Task: estimate the HSE06 hybrid DFT result for RbKZrCl6 (space group I-4).
Answer: calculated band gap 5.10 eV

Q: What does HISS give for the (010) surface plane of Y6BiSe5 (space group C2/m) (12.3 Å slab)?
A: The calculated band gap is 0.00 eV.